First-principles data

the reaction CH3CH* → CH3C* + H* on Si-terminated Mo5Si3(110) by harmonic transition-state theory on optB88-vdW//rev-vdW-DF2 (remark: the same calculation in rev-vdW-DF2 missed its lab check on barriers) → log₁₀ of the forward rate constant k<sub>f</sub> (s⁻¹) at 200 °C 7.6, log₁₀ of the forward rate constant k<sub>f</sub> (s⁻¹) at 300 °C 8.6, log₁₀ of the forward rate constant k<sub>f</sub> (s⁻¹) at 400 °C 9.2, log10 k<sub>b</sub> (s⁻¹ per site, unit coverages) at 300 °C 4.7
the reaction Rh(acac)(cod)* → Rh(acac)* + cod* on Rh(111) precovered with 10.2 Si per nm², 1.57 nm² cell, acac: acetylacetonate, cod: 1,5-cyclooctadiene by harmonic transition-state theory on r2SCAN+rVV10//rev-vdW-DF2 (remark: the same calculation in rev-vdW-DF2 missed its lab check on clean surfaces' barriers; a bond is so stretched that an adsorbate may be little more than its pieces; an adsorbed state may be short-lived; the barrier may be far too high, as the path may not begin at the reactant's lowest pose; the surface itself rearranges; only an estimate, as no saddle converged; the slab's lower magnetic state isn't used; may be too fast, as any rise to the separated fragments isn't counted) → log₁₀ of the forward rate constant k<sub>f</sub> (s⁻¹) at 200 °C -5.6, log₁₀ of the forward rate constant k<sub>f</sub> (s⁻¹) at 300 °C -2.2, log₁₀ of the forward rate constant k<sub>f</sub> (s⁻¹) at 400 °C 0.1
the reaction CN* → C* + N* on Si/Ti-terminated Ti5Si3(0001) by harmonic transition-state theory on RPBE//rev-vdW-DF2 (remark: the program warned about an electronic state) → log₁₀ of the forward rate constant k<sub>f</sub> (s⁻¹) at 200 °C -3.5, log₁₀ of the forward rate constant k<sub>f</sub> (s⁻¹) at 300 °C -0.6, log₁₀ of the forward rate constant k<sub>f</sub> (s⁻¹) at 400 °C 1.4
the reaction SiHI* → SiI* + H* on Si-terminated PtSi(011) (axes b < a < c) by harmonic transition-state theory on RPBE//rev-vdW-DF2 → log₁₀ of the forward rate constant k<sub>f</sub> (s⁻¹) at 200 °C 8.6, log₁₀ of the forward rate constant k<sub>f</sub> (s⁻¹) at 300 °C 9.4, log₁₀ of the forward rate constant k<sub>f</sub> (s⁻¹) at 400 °C 9.9, log10 k<sub>b</sub> (s⁻¹ per site, unit coverages) at 300 °C 4.9
reaction SiH3* → SiH2* + H* on Si-terminated ZrSi2(021) (axes c < a < b) by harmonic transition-state theory on RPBE//rev-vdW-DF2 → log₁₀ of the forward rate constant k<sub>f</sub> (s⁻¹) at 200 °C 7.5, log₁₀ of the forward rate constant k<sub>f</sub> (s⁻¹) at 300 °C 8.4, log₁₀ of the forward rate constant k<sub>f</sub> (s⁻¹) at 400 °C 9.0, log10 k<sub>b</sub> (s⁻¹ per site, unit coverages) at 300 °C 6.7
H atom transfer from adsorbed PH<sub>3</sub> to the Al-terminated RuAl(100) surface, leaving PH<sub>2</sub>* by harmonic transition-state theory on RPBE//rev-vdW-DF2 (remark: further bonds break past the saddle) → log₁₀ of the forward rate constant k<sub>f</sub> (s⁻¹) at 200 °C 8.1, log₁₀ of the forward rate constant k<sub>f</sub> (s⁻¹) at 300 °C 9.0, log₁₀ of the forward rate constant k<sub>f</sub> (s⁻¹) at 400 °C 9.7, log10 k<sub>b</sub> (s⁻¹ per site, unit coverages) at 300 °C 1.8, log10 of the reaction probability per gas-surface collision at 300 °C -6.5
scission of surface-bound BN into adsorbed B and N on the Si-terminated (011) plane of IrSi (Miller indices referred to axes with b < a < c) by harmonic transition-state theory on r2SCAN+rVV10//rev-vdW-DF2 (remark: the same calculation in rev-vdW-DF2 missed its lab check on barriers) → log₁₀ of the forward rate constant k<sub>f</sub> (s⁻¹) at 200 °C -18.1, log₁₀ of the forward rate constant k<sub>f</sub> (s⁻¹) at 300 °C -12.6, log₁₀ of the forward rate constant k<sub>f</sub> (s⁻¹) at 400 °C -8.8, log10 k<sub>b</sub> (s⁻¹ per site, unit coverages) at 300 °C 8.9
surface dissociation step SiCl<sub>2</sub>I<sub>2</sub>* + * → SiCl<sub>2</sub>I* + I* on Ni/Si-terminated NiSi(111) by harmonic transition-state theory on rev-vdW-DF2 (remark: this method missed its lab check on barriers) → log₁₀ of the forward rate constant k<sub>f</sub> (s⁻¹) at 200 °C 12.0, log₁₀ of the forward rate constant k<sub>f</sub> (s⁻¹) at 300 °C 12.1, log₁₀ of the forward rate constant k<sub>f</sub> (s⁻¹) at 400 °C 12.3, log10 k<sub>b</sub> (s⁻¹ per site, unit coverages) at 300 °C -3.7, log10 of the reaction probability per gas-surface collision at 300 °C -0.1
reaction Co(tmeda)* → Co* + tmeda* on Co(0001), tmeda: tetramethylethylenediamine by harmonic transition-state theory on r2SCAN+rVV10//rev-vdW-DF2 (remark: the same calculation in rev-vdW-DF2 missed its lab check on barriers) → log₁₀ of the forward rate constant k<sub>f</sub> (s⁻¹) at 200 °C -3.8, log₁₀ of the forward rate constant k<sub>f</sub> (s⁻¹) at 300 °C -0.9, log₁₀ of the forward rate constant k<sub>f</sub> (s⁻¹) at 400 °C 1.2, log10 k<sub>b</sub> (s⁻¹ per site, unit coverages) at 300 °C 7.3
the reaction (CH3)3CNH2* → (CH3)3CNH* + H* on Si-terminated Mo3Si(110) by harmonic transition-state theory on rev-vdW-DF2 (remark: this method missed its lab check on barriers) → log₁₀ of the forward rate constant k<sub>f</sub> (s⁻¹) at 200 °C 2.3, log₁₀ of the forward rate constant k<sub>f</sub> (s⁻¹) at 300 °C 4.3, log₁₀ of the forward rate constant k<sub>f</sub> (s⁻¹) at 400 °C 5.7, log10 k<sub>b</sub> (s⁻¹ per site, unit coverages) at 300 °C 4.0, log10 of the reaction probability per gas-surface collision at 300 °C -3.2
the reaction AlH2(N(CH3)3)* → AlH(N(CH3)3)* + H* on Al/Ni-terminated NiAl(110) by harmonic transition-state theory on RPBE//rev-vdW-DF2 → log₁₀ of the forward rate constant k<sub>f</sub> (s⁻¹) at 200 °C 11.9, log₁₀ of the forward rate constant k<sub>f</sub> (s⁻¹) at 300 °C 12.2, log₁₀ of the forward rate constant k<sub>f</sub> (s⁻¹) at 400 °C 12.3, log10 k<sub>b</sub> (s⁻¹ per site, unit coverages) at 300 °C 11.5
decomposition of surface-bound SiHF to surface-bound SiF and hydrogen adatom on Mo(321) by harmonic transition-state theory on rev-vdW-DF2 (remark: this method missed its lab check on barriers) → log₁₀ of the forward rate constant k<sub>f</sub> (s⁻¹) at 200 °C 13.0, log₁₀ of the forward rate constant k<sub>f</sub> (s⁻¹) at 300 °C 13.1, log₁₀ of the forward rate constant k<sub>f</sub> (s⁻¹) at 400 °C 13.1, log10 k<sub>b</sub> (s⁻¹ per site, unit coverages) at 300 °C 8.6
reaction Ti(CH3)(Cp)* → Ti(CH3)* + (Cp)* on Si-terminated C49-TiSi2(021) (axes a < c < b) by harmonic transition-state theory on rev-vdW-DF2 (remark: this method missed its lab check on barriers; a much lower path may exist; DFT didn't follow the whole path) → log₁₀ of the forward rate constant k<sub>f</sub> (s⁻¹) at 200 °C -3.0, log₁₀ of the forward rate constant k<sub>f</sub> (s⁻¹) at 300 °C -0.1, log₁₀ of the forward rate constant k<sub>f</sub> (s⁻¹) at 400 °C 2.0, log10 k<sub>b</sub> (s⁻¹ per site, unit coverages) at 300 °C 8.5
reaction Al(C2H5)(dmap)* → Al(C2H5)* + dmap* on Al-terminated θ-CuAl2(001), dmap: 1-dimethylamino-2-propoxide by harmonic transition-state theory on r2SCAN+rVV10//rev-vdW-DF2 (remark: the same calculation in rev-vdW-DF2 missed its lab check on barriers; DFT didn't follow the whole path) → log₁₀ of the forward rate constant k<sub>f</sub> (s⁻¹) at 200 °C 0.1, log₁₀ of the forward rate constant k<sub>f</sub> (s⁻¹) at 300 °C 2.3, log₁₀ of the forward rate constant k<sub>f</sub> (s⁻¹) at 400 °C 3.9, log10 k<sub>b</sub> (s⁻¹ per site, unit coverages) at 300 °C 1.5
the reaction CH2NH* → CHNH* + H* on Si-terminated NbSi2(10-12) by harmonic transition-state theory on rev-vdW-DF2 (remark: this method missed its lab check on barriers) → log₁₀ of the forward rate constant k<sub>f</sub> (s⁻¹) at 200 °C 7.6, log₁₀ of the forward rate constant k<sub>f</sub> (s⁻¹) at 300 °C 8.5, log₁₀ of the forward rate constant k<sub>f</sub> (s⁻¹) at 400 °C 9.2, log10 k<sub>b</sub> (s⁻¹ per site, unit coverages) at 300 °C 7.1, log10 of the reaction probability per gas-surface collision at 300 °C 0.0
elementary step cyclo[C(CH<sub>2</sub>CH<sub>3</sub>)(O)CHCHCHCH]* + O* -> cyclo[C(CH<sub>2</sub>CH<sub>3</sub>)(O)CHCCHCH]* + OH* on the Ir(211) surface by harmonic transition-state theory on optB88-vdW//rev-vdW-DF2 (remark: the same calculation in rev-vdW-DF2 missed its lab check on barriers) → log10(k<sub>f</sub>/s⁻¹) at 200 °C, per site at unit coverages -8.4, log10(k<sub>f</sub>/s⁻¹) at 300 °C, per site at unit coverages -4.7, log10(k<sub>f</sub>/s⁻¹) at 400 °C, per site at unit coverages -2.1, log10 k<sub>b</sub> (s⁻¹ per site, unit coverages) at 300 °C 1.4
surface reaction Ru(CO)<sub>2</sub>_ads → Ru(CO)_ads + CO_ads over Ru(0001) by harmonic transition-state theory on optB88-vdW//rev-vdW-DF2 (remark: the same calculation in rev-vdW-DF2 missed its lab check on barriers) → log₁₀ of the forward rate constant k<sub>f</sub> (s⁻¹) at 200 °C 9.9, log₁₀ of the forward rate constant k<sub>f</sub> (s⁻¹) at 300 °C 10.6, log₁₀ of the forward rate constant k<sub>f</sub> (s⁻¹) at 400 °C 11.1, log10 k<sub>b</sub> (s⁻¹ per site, unit coverages) at 300 °C 10.1
elementary step CH<sub>3</sub>CH* → CH<sub>3</sub>C* + H* on the Ru/Si-terminated (110) surface of RuSi in the CsCl structure type by harmonic transition-state theory on rev-vdW-DF2 (remark: this method missed its lab check on barriers) → log₁₀ of the forward rate constant k<sub>f</sub> (s⁻¹) at 200 °C 12.1, log₁₀ of the forward rate constant k<sub>f</sub> (s⁻¹) at 300 °C 12.3, log₁₀ of the forward rate constant k<sub>f</sub> (s⁻¹) at 400 °C 12.4, log10 k<sub>b</sub> (s⁻¹ per site, unit coverages) at 300 °C 9.6
reaction Ti(NH2)CpCl2* + H* → Ti(NH2)CpCl* + HCl* on N/Ti-terminated TiN(100) by harmonic transition-state theory on rev-vdW-DF2 (remark: this method missed its lab check on barriers; only an estimate, as no saddle converged; a reactant or product has no intact minimum) → log10(k<sub>f</sub>/s⁻¹) at 200 °C, per site at unit coverages -14.0, log10(k<sub>f</sub>/s⁻¹) at 300 °C, per site at unit coverages -9.0, log10(k<sub>f</sub>/s⁻¹) at 400 °C, per site at unit coverages -5.5
Al(CH<sub>3</sub>)<sub>2</sub>ClI(a) → Al(CH<sub>3</sub>)ClI(a) + CH<sub>3</sub>(a) at the Al-terminated Al<sub>3</sub>Ta(110) surface by harmonic transition-state theory on rev-vdW-DF2 (remark: this method missed its lab check on barriers; the barrier may be too low, as DFT didn't follow the whole path) → log₁₀ of the forward rate constant k<sub>f</sub> (s⁻¹) at 200 °C 1.9, log₁₀ of the forward rate constant k<sub>f</sub> (s⁻¹) at 300 °C 3.6, log₁₀ of the forward rate constant k<sub>f</sub> (s⁻¹) at 400 °C 4.8, log10 k<sub>b</sub> (s⁻¹ per site, unit coverages) at 300 °C -0.4
the reaction Ta(N(CH3)2)5(NH3)* → Ta(N(CH3)2)5* + NH3* on N-terminated ε-TaN(10-11) by harmonic transition-state theory on optB88-vdW//rev-vdW-DF2 (remark: the same calculation in rev-vdW-DF2 missed its lab check on barriers) → log₁₀ of the forward rate constant k<sub>f</sub> (s⁻¹) at 200 °C 12.2, log₁₀ of the forward rate constant k<sub>f</sub> (s⁻¹) at 300 °C 12.4, log₁₀ of the forward rate constant k<sub>f</sub> (s⁻¹) at 400 °C 12.5, log10 k<sub>b</sub> (s⁻¹ per site, unit coverages) at 300 °C -7.9
the reaction CHNH2* → CHNH* + H* on Si-terminated tetragonal WSi2(112) by harmonic transition-state theory on optB88-vdW//rev-vdW-DF2 (remark: the same calculation in rev-vdW-DF2 missed its lab check on barriers; the surface itself rearranges) → log₁₀ of the forward rate constant k<sub>f</sub> (s⁻¹) at 200 °C 5.7, log₁₀ of the forward rate constant k<sub>f</sub> (s⁻¹) at 300 °C 7.1, log₁₀ of the forward rate constant k<sub>f</sub> (s⁻¹) at 400 °C 8.1
elementary step Al(CH<sub>2</sub>CHCH<sub>2</sub>)(C<sub>2</sub>H<sub>5</sub>)<sub>2</sub>* → Al(CH<sub>2</sub>CHCH<sub>2</sub>)(C<sub>2</sub>H<sub>5</sub>)* + C<sub>2</sub>H<sub>5</sub>* on CoAl(110) with mixed Al/Co termination by harmonic transition-state theory on RPBE//rev-vdW-DF2 (remark: a bond is so stretched that an adsorbate may be little more than its pieces; close to its periodic image, so may depend on the cell's size; the barrier may be far too high, as the path may not begin at the reactant's lowest pose; the path may not begin at the reactant's pose) → log₁₀ of the forward rate constant k<sub>f</sub> (s⁻¹) at 200 °C 3.8, log₁₀ of the forward rate constant k<sub>f</sub> (s⁻¹) at 300 °C 5.1, log₁₀ of the forward rate constant k<sub>f</sub> (s⁻¹) at 400 °C 5.9
decomposition of adsorbed SiClN(CH<sub>3</sub>)<sub>2</sub> to adsorbed SiN(CH<sub>3</sub>)<sub>2</sub> and adsorbed Cl on silicon-terminated TiSi(210) (indexed with b < c < a) by harmonic transition-state theory on rev-vdW-DF2 (remark: this method missed its lab check on barriers) → log₁₀ of the forward rate constant k<sub>f</sub> (s⁻¹) at 200 °C 11.9, log₁₀ of the forward rate constant k<sub>f</sub> (s⁻¹) at 300 °C 12.0, log₁₀ of the forward rate constant k<sub>f</sub> (s⁻¹) at 400 °C 12.2, log10 k<sub>b</sub> (s⁻¹ per site, unit coverages) at 300 °C 11.2